Simulation summary

When trigonal scandium gallium aluminum nitride ScGaAl₂N₄ [P3m1, No. 156] (P3m1 site ordering, fraction of unlike pairs = 30%) is calculated with AM05, the energy measured from that of the P3m1 ordering with an unlike-pair fraction of 20% is 4.654 meV atom⁻¹.
We ran BLYP on La2YLuO6 [P3m1] (P3m1 order with 10% unlike pairs) (remark: doubtful: it includes the strain energy of another functional's geometry) and found that its energy measured from that of the P3m1 ordering with an unlike-pair fraction of 20% is -10.32 meV atom⁻¹.
We ran SevenNet-0 (machine-learned potential) on trigonal Nb₂Se₃Te [P-3m1, No. 164] (P-3m1 site ordering, fraction of unlike pairs = 20%) (remark: doubtful: it includes the strain energy of another functional's geometry) and found that its energy measured from that of the P3m1 ordering with an unlike-pair fraction of 20% is 0.471 meV atom⁻¹.
We ran RPBE on trigonal indium gallium scandium nitride InGaSc₂N₄ [P3m1, No. 156] (P3m1 site ordering, fraction of unlike pairs = 10%) (remark: doubtful: it includes the strain energy of another functional's geometry) and found that its energy measured from that of the P3m1 ordering with an unlike-pair fraction of 20% is -8.993 meV atom⁻¹.